Calculated properties

r2SCAN meta-GGA run on Pd4GeSi (P-6), biaxial ε_∥ = -2.25%, (0001) plane finished: unit-cell edge length a = 6.439 Å, length of lattice vector c = 7.242 Å, calculated density = 10.08 g/cm3, mean nearest-neighbour distance = 2.462 Å, min. Ge–1NN distance = 2.415 Å, maximum distance from Ge to its first-shell neighbors = 2.752 Å